La8CoCu2 (C2/m)
functional: GGA-PBEsol
density of states within about 0.4 eV of the Fermi level: 1.187 states/eV per atom

Ga3Al3N5As (P3m1), neutral Ga vacancy defect (Vac_Ga) (site 2 of 3), 48-atom simulation cell
functional: r²SCAN
density of states within about 0.4 eV of the Fermi level: 0.073 states/eV per atom

AlB2-type MnB2 (P6/mmm), In substituting for Mn, 1 in 8
functional: r2SCAN+SOC
density of states within about 0.4 eV of the Fermi level: 0.242 states/eV per atom
net spin moment of the cell: 3.316 μB
largest spin moment on one atom: 3.426 μB
largest orbital moment on one atom, in size: 0.006 μB

Pd7GaAs2Te2 (I4/mmm), Se on the Te site (Se_Te), 1 of 4 replaced
functional: r²SCAN
density of states within about 0.4 eV of the Fermi level: 0.322 states/eV per atom

ordered Zr3In0.75Ga0.25 (P4/mmm)
functional: LDA
density of states within about 0.4 eV of the Fermi level: 0.965 states/eV per atom

Ta8Nb (I4/mmm), neutral O interstitial defect (O_i), 27-atom simulation cell
functional: HSE
density of states within about 0.4 eV of the Fermi level: 0.908 states/eV per atom

Ta2Nb4As3P3 (Cm), vanadium on the Nb site (site 1 of 4), 1 of 12 replaced
functional: rev-vdW-DF2
density of states within about 0.4 eV of the Fermi level: 0.279 states/eV per atom

ordered BaCu2Sn0.5Ge1.5 (C222), Bi on the Ge site (Bi_Ge) (4-fold site), 1 of 9 replaced
functional: r²SCAN
density of states within about 0.4 eV of the Fermi level: 0.485 states/eV per atom

VPt14Zn (P4/mmm), Pd on the Pt site (Pd_Pt) (site 1 of 5), 1 of 28 replaced
functional: GGA-PBEsol
density of states within about 0.4 eV of the Fermi level: 1.078 states/eV per atom

CaMg2Ir (Cmcm)
functional: HSE
density of states within about 0.4 eV of the Fermi level: 0.348 states/eV per atom

ScRhCoIn (F-43m), neutral Sc on the Rh site (Sc_Rh), 32-atom simulation cell
functional: r²SCAN
density of states within about 0.4 eV of the Fermi level: 0.489 states/eV per atom
spin polarisation near the Fermi level: 1.44 %
net spin moment of the cell: 3.207 μB
largest spin moment on one atom: 1.188 μB

Mg8Pd2Sn3 (Cmmm)
functional: HSE
density of states within about 0.4 eV of the Fermi level: 0.270 states/eV per atom